trigonal TlMgSbBr6 (No. 163) was studied in PET-OMat-S (machine-learned potential), where its formation energy from the elements equals -1.12 eV per atom.

rhombohedral Si7Ge2Sn5 (No. 160) was studied in MACE-MPA-0 (machine-learned potential), where its formation energy from the elements equals 0.12 eV per atom.